DFT results

crystal, case, functional, net adsorbate charge at the transition state from Bader analysis [e], zero-point vibrational energy correction to the forward reaction barrier [eV]
reaction Ru(CH2CHCHCH2)(PhEt)* → Ru(CH2CHCHCH)(PhEt)* + H* on Ru(0001), PhEt: ethylbenzene, rev-vdW-DF2, -0.54, -0.15